DFT results

Q: What does transition-state theory with Eckart tunneling on PBE0-D3(BJ)//ωB97X-D3(BJ) give for the gas-phase ligand exchange MoO2(acac)2 + AlH3 → MoH(O)2(acac) + AlH2(acac) (acac: acetylacetonate) (remark: not checked against measurements; in ωB97M-V at 300 °C it's limited by collisions, so only an upper bound; overstated, as the saddle lies below the reactants; a second search found a slower path, over a saddle)?
A: The log₁₀ of the second-order rate constant (cm³ molecule⁻¹ s⁻¹) in the infinite-pressure limit at 100 °C is -9.4, the log₁₀ of the second-order rate constant (cm³ molecule⁻¹ s⁻¹) in the infinite-pressure limit at 200 °C is -9.3, the log₁₀ of the second-order rate constant (cm³ molecule⁻¹ s⁻¹) in the infinite-pressure limit at 300 °C is -9.4 and the log₁₀ of the second-order rate constant (cm³ molecule⁻¹ s⁻¹) in the infinite-pressure limit at 400 °C is -9.8.

Q: What does r2SCAN+rVV10 give for (1-ethyl-1,4-cyclohexadiene)(ethylbenzene)ruthenium adsorbed on a full inhibitor layer of butanethiol (bound by BuSH → C4H9S* + ½ H2; 5.7 per nm²), less one molecule per cell, on bare ruthenium(0001) (1.57 nm² supercell) (remark: not checked against measurements)?
A: The E_ads of the molecule (negative = bound) is -0.81 eV.